Computed values

DFT-PBEsol run on Zr2Ti3VC6 [P4/mmm], point defect Nb_Ti (site 2 of 2), 1 out of 12 finished: substitution energy = 0.1 eV
SevenNet-0 (machine-learned potential) run on Ti4N4SO [Cm] finished: Hill-averaged shear modulus GH = 19.40 GPa, Hill Young's modulus EH = 50.49 GPa, highest zone-center phonon frequency of the computed cell = 747.5 cm-1, Hill-averaged Poisson ratio = 0.301, polycrystalline P-wave velocity = 4.888 km/s, S-wave velocity of the polycrystalline material = 2.608 km/s
DFT-PBEsol run on Co2FeNi6 [P-1] finished: volume = 10 Å^3/atom
DFT-PBEsol run on PtPd9Zn2 [P4/mmm], point defect Ag_Pd (site 1 of 4), 1 out of 36 finished: mean density of states in a window of roughly ±0.4 eV centred on EF = 1.057 states/eV per atom
DFT-r2SCAN run on Cr2PtRh5 [Fmm2], closely spaced impurity pair finished: mean density of states in a window of roughly ±0.4 eV centred on EF = 1.007 states/eV per atom, spin polarisation near the Fermi level = 26.91 %, net spin magnetisation per cell = 7.545 Bohr magnetons, maximum local spin moment = 2.827 Bohr magnetons, pair interaction energy E_int (negative values indicate attraction) = 0.035 eV
rev-vdW-DF2 run on Ta3Nb2 [I4/mmm] finished: mean density of states in a window of roughly ±0.4 eV centred on EF = 1.387 states/eV per atom
DD-RSH-CAM run on LuH2O2Cl [Pnma], point defect S_Cl, 1 out of 8 (remark: doubtful) finished: calculated largest eigenvalue gap in the neighborhood of the Fermi level = 3.503 eV
DFT-PBEsol run on Ge4Sn2SeTe5 [Cm] (remark: doubtful: the cells may differ in a second way, such as a distortion that only some of them made, so their differences needn't come from the stated change) finished: lattice constant a = 7.322 Å, b lattice parameter = 4.208 Å